formula, system, functional, remark, sublimation entropy at 298 K and 1 bar [J/(mol K)]
volatilization of 2 formula units of crystalline CdBr2 as one Cd2Br4 molecule, "sheet structure in P63mc, primitive cell of 2 formula units", rev-vdW-DF2, "this method missed its lab check on differences between like compounds; probably too high, as the crystal has no thermal expansion or disorder", 231